Simulation summary

Formula	Case	Functional	Remark	Polarization reversal barrier [meV per formula unit]	end-point energy difference of the switching path (final minus initial) at fixed dopant arrangement [meV per formula unit]	Half the switched polarization along c [μC/cm2]
polar orthorhombic (Pca21) HfO2 with In on 12.5% of the cation sites and Ta on 12.5% of the cation sites	stress-free, one quasi-random Hf24In4Ta4O64 cell, uniform polarization reversal with oxygen crossing the cation planes, through Pbcm	DFT (PBEsol)	not checked against measurements	155.0	2.1	68.6